Simulation summary

Task: estimate the r2SCAN+rVV10 result for Zr3P2Te2 (R-3m, no. 166).
Answer: largest principal plasma frequency 3.93 eV and difference between the maximum and minimum plasma frequencies 3.44 eV